First-principles data

formula & space group & system & theory & remark & result \\
\hline
carbon (C) & #227 & $\mathrm{Al_{C}}$-$\mathrm{v_{C}}$, charge -1, spin 1, about D3d symmetry, nucleus: C with 4 C at 1.51 to 1.55 Å, 1.51 Å from the atom with the most spin, mean of 12 alike & r2SCAN on HSE06 geometries & in a test radical the isotropic part was over 25% off the all-electron value & ¹³C isotropic hyperfine parameter a$_{iso}$ -2.73 MHz; dipolar ¹³C hyperfine coupling constant T (A∥ = a$_{iso}$ + 2T) 0.91 MHz \\
4H-carborundum & - & $\mathrm{Al_{Si}}$-$\mathrm{Be_{Si}}$, 4H polytype, charge -1, spin 1, on the hexagonal site of Si and the hexagonal site of Si, about C1 symmetry, nucleus: C with 3 Si at 1.86 to 1.88 Å and 1 Be at 1.90 Å, 3.2 Å from the atom with the most spin & PBEsol on HSE06 geometries & the ground state is unsure & ¹³C isotropic hyperfine parameter a$_{iso}$ 18.3 MHz; dipolar ¹³C hyperfine coupling constant T (A∥ = a$_{iso}$ + 2T) 9.28 MHz; net unpaired spin inside the atomic Voronoi polyhedron 0.222 electrons \\